DFT results

| crystal | symmetry | method | remark | hole effective mass (harmonic mean over directions) [m0] |
|---|---|---|---|---|
| Bi2Sb2SeTe5 | Pm | r²SCAN+D3(BJ) | doubtful | 0.153 |
| ordered Sn0.2Si0.3Ge0.5 | C2, #5 | DFT-r2SCAN | - | 0.114 |
| TiGeN2O | Cc, #9 | AM05 | - | 1.861 |
| BaSrHf2O6 | P4/mmm | SCAN | doubtful | 1.265 |